First-principles data

At the HSE06 level, B on Si's site next to Mg on Si's site in alpha-quartz SiO2 in P3221 (charge 0, spin 1/2, about C1 symmetry, nucleus: O with 1 O at 1.33 Å and 1 Si at 1.72 Å, 1.33 Å from the atom with the most spin) shows a principal ¹⁷O hyperfine value (smallest in size) of 27.3 MHz, a principal ¹⁷O hyperfine value (middle in size) of 31.8 MHz, a principal ¹⁷O hyperfine value (largest in size) of -154 MHz and a core-polarization part of the isotropic ¹⁷O hyperfine coupling of 48.5 MHz.

At the HSE06 level, the hydrogen-vacancy pair (H_i–Va_O) in α-Al2O3 in No. 167 (charge 0, spin 1/2, about C1 symmetry, nucleus: O with 4 Al at 1.85 to 1.96 Å, 1.87 Å from the atom with the most spin) (remark: this charge is never the stable one) shows a principal ¹⁷O hyperfine value (smallest in size) of -38.8 MHz, a principal ¹⁷O hyperfine value (middle in size) of -38.9 MHz, a principal ¹⁷O hyperfine value (largest in size) of -50.0 MHz and a core-polarization part of the isotropic ¹⁷O hyperfine coupling of 2.09 MHz.

At the HSE06 level, a vacant hafnium site (VHf) in o-HfO2 in No. 29 (charge -3, spin 1/2, about C1 symmetry, nucleus: O with 4 Hf at 2.16 to 2.27 Å and 1 O at 2.20 Å, 2.2 Å from the atom with the most spin) (remark: this charge is never the stable one; the electron may be partly the host's own) shows a principal ¹⁷O hyperfine value (smallest in size) of -24.0 MHz, a principal ¹⁷O hyperfine value (middle in size) of -24.2 MHz, a principal ¹⁷O hyperfine value (largest in size) of -113 MHz and a core-polarization part of the isotropic ¹⁷O hyperfine coupling of 24.9 MHz.

According to HSE06, a vacant oxygen site (VO) in cubic Y2O3 (charge -1, spin 1/2, about C1 symmetry, nucleus: O with 4 Y at 2.21 to 2.29 Å, 4.54 Å from the atom with the most spin) has a principal ¹⁷O hyperfine value (smallest in size) of -7.71 MHz, a principal ¹⁷O hyperfine value (middle in size) of -7.92 MHz, a principal ¹⁷O hyperfine value (largest in size) of -15.2 MHz and a core-polarization part of the isotropic ¹⁷O hyperfine coupling of 1.49 MHz.

At the HSE06 level, the lithium-fluorine pair (LiZn–FO) in InGaZnO4 in No. 10 (Ga and Zn ordered in rows, charge +2, spin 1, on the O site with 3 In and 1 Zn at a mean 2.12 Å, about C1 symmetry, nucleus: O with 1 Ga at 1.91 Å, 1 Li at 1.96 Å and 1 Zn at 2.03 Å, with the most spin, mean of 2 alike) shows a principal ¹⁷O hyperfine value (smallest in size) of 36.8 MHz, a principal ¹⁷O hyperfine value (middle in size) of 37.6 MHz, a principal ¹⁷O hyperfine value (largest in size) of -151 MHz and a core-polarization part of the isotropic ¹⁷O hyperfine coupling of 53.8 MHz.

According to HSE06, a magnesium dopant on an indium site (MgIn) in bixbyite In2O3 in No. 206 (charge +1, spin 1, on the In site with 6 O at a mean 2.19 Å, about C1 symmetry, nucleus: O with 1 Mg at 2.20 Å and 2 In at 2.20 to 2.30 Å, with the most spin) (remark: a lower, rearranged state exists) has a principal ¹⁷O hyperfine value (smallest in size) of 38.1 MHz, a principal ¹⁷O hyperfine value (middle in size) of 38.8 MHz, a principal ¹⁷O hyperfine value (largest in size) of -139 MHz and a core-polarization part of the isotropic ¹⁷O hyperfine coupling of 51.0 MHz.

According to HSE06, a germanium dopant on a hafnium site (GeHf) in ordered Hf0.5Zr0.5O2 in No. 7 (polar orthorhombic phase, Hf and Zr in alternate (001) planes, charge -1, spin 1/2, about C1 symmetry, nucleus: O with 2 Zr at 2.12 to 2.19 Å, 1 Hf at 2.20 Å and 1 Ge at 2.31 Å, 2.31 Å from the atom with the most spin) (remark: this charge is never the stable one) has a principal ¹⁷O hyperfine value (smallest in size) of -63.7 MHz, a principal ¹⁷O hyperfine value (middle in size) of -63.7 MHz, a principal ¹⁷O hyperfine value (largest in size) of -103 MHz and a core-polarization part of the isotropic ¹⁷O hyperfine coupling of 9.94 MHz.

At the HSE06 level, F on O's site next to a vacancy of Zn in wurtzite ZnO in P63mc (charge +1, spin 1, about Cs symmetry, nucleus: O with 3 Zn at 1.90 Å, 3.43 Å from the atom with the most spin) shows a principal ¹⁷O hyperfine value (smallest in size) of -0.33 MHz, a principal ¹⁷O hyperfine value (middle in size) of -1.91 MHz, a principal ¹⁷O hyperfine value (largest in size) of -14.5 MHz and a core-polarization part of the isotropic ¹⁷O hyperfine coupling of 4.45 MHz.

According to HSE06, an arsenic dopant on a zirconium site (AsZr) in baddeleyite (ZrO2) (charge -2, spin 1/2, about C1 symmetry, nucleus: O with 3 Zr at 2.06 to 2.16 Å, 2.97 Å from the atom with the most spin) (remark: this charge is never the stable one) has a principal ¹⁷O hyperfine value (smallest in size) of -10.7 MHz, a principal ¹⁷O hyperfine value (middle in size) of -10.8 MHz, a principal ¹⁷O hyperfine value (largest in size) of -16.1 MHz and a core-polarization part of the isotropic ¹⁷O hyperfine coupling of 1.10 MHz.